Computed values

Compound; Symmetry; System; Method; Remark; Result
tetragonal intermetallic ScHfPd₆; P4/mmm, #123; Au_Pd center (next to 4 Hf and 8 Pd), on 1 of 24 sublattice sites; SG4; doubtful: the average over energy may be far from the value at the Fermi level itself, and can even change the other way; density of states within about 0.4 eV of the Fermi level 0.258 states/eV per atom
orthorhombic Ag₂SnTiS₄ (silver tin titanium sulfide); Pmn2₁, #31; Li_Sn center, on 1 of 4 sublattice sites; DD-r²SCANH; -; largest spin moment on one atom 0.108 μB
monoclinic Sc₆Zn₆SnSi₂ (scandium zinc tin silicide); C2/m, #12; -; DFT-LDA; -; volume 17 Å³/atom
tetragonal intermetallic Ta₈Ag; I4/mmm, #139; -; EAM (force field); -; bulk modulus 171 GPa
KLi2F3; I4/mmm; (100) surface, 7.5 Å film; N12-SX; -; electron affinity 1.0 eV
Hf3ZrTi2N6; P4/mmm; -; r2SCAN meta-GGA; -; density of states within about 0.4 eV of the Fermi level 0.384 states/eV per atom
RbCrCl3; C2/c; neutral H interstitial, 40-atom cell; HSE06 hybrid DFT; not the ground state; "theoretical widest gap near the Fermi level 2.878 eV; theoretical gap between filled and empty levels 2.878 eV; net spin moment of the cell 31 μB; largest spin moment on one atom 3.716 μB"
rhombohedral BaMnO₈S₂; R3̄, #148; Mn_S (q = 0) center, 36-atom host supercell; r²SCAN+rVV10; -; "net spin moment of the cell 16 μB; largest spin moment on one atom 4.243 μB"
tetragonal intermetallic Pt₄NiAu; P4/mmm, #123; -; HSEsol; -; "density of states within about 0.2 eV of the Fermi level 0.471 states/eV per atom; largest spin moment on one atom 1.292 μB"
HP-LaPdSn (101̄0); -; slab thickness = 6.6 Å; rev-vdW-DF2; doubtful: it includes the strain energy of another functional's geometry; surface energy 1.2 J/m2
orthorhombic HfCoGe (hafnium cobalt germanide); Pnma, #62; (001) face, slab thickness = 3.6 Å; r2SCAN meta-GGA; -; surface energy 2.3 J/m2
CaCu2Zn2; I4/mmm; neutral Cu vacancy (6-fold site), 30-atom cell; vdW-DF2; -; density of states within about 0.4 eV of the Fermi level 0.464 states/eV per atom